Computed values

We ran PBEsol+DMFT on a Rh_Ta center in O5Ta2 (space group Pmmn) (25% Rh-doped) and found that its largest long-lived d-shell local moment in the paramagnetic state is 0.224 Bohr magnetons and its maximum equal-time d-shell moment is 1.481 Bohr magnetons. We ran HSE06+D3(BJ) on a Sn_i^× center in PtS4Sn (space group P-3m1) (36-atom supercell, elemental reference states) (remark: doubtful: it includes the strain energy of another functional's geometry) and found that its defect formation energy is 1.13 eV. When a (1 1 0)-oriented surface of ordered InGa0.5Al0.5Se3 (space group C2/c) (8.7 Å slab) is calculated with r2SCAN+rVV10, the ionization potential is 6.05 eV. We ran PBEsol on Re substituting for In in delafossite CuInO2 (space group R-3m) (1 in 7) (remark: doubtful: the moment doesn't fit the electron count, so bands are partly filled on this k-mesh) and found that its net spin magnetization integrated over the cell is 2.839 Bohr magnetons and its largest single-site spin moment (m_max) is 1.575 Bohr magnetons. We ran MACE-MPA-0 (machine-learned potential) on Nb2Ir6Al3Si (space group I4mm) and found that its vt (polycrystal) is 2.981 km s⁻¹ and its Debye temperature ΘD from the average sound velocity is 408.4 K. When Co2Ni4TaTi (space group Pmm2) is calculated with PBEsol, the crystallographic density Dx is 10.42 g/cc, the mean NN distance is 2.522 angstrom and the average distance from Ni to its 12 nearest neighbors is 2.544 angstrom. We ran HSE06 on a Si_Co center in CoTa2 (space group I4/mcm) (substitution level 1/8) and found that its average DOS within approximately ±0.4 eV of the Fermi level is 0.635 states/eV per atom. We ran DD-r2SCANH on a B_C center in C2CrO6Rb (space group R-3) (substitution level 1/8) and found that its calculated largest gap near EF is 3.566 eV, its calculated E_LUMO − E_HOMO is 2.564 eV, its net spin magnetization integrated over the cell is 11 Bohr magnetons and its largest single-site spin moment (m_max) is 2.648 Bohr magnetons.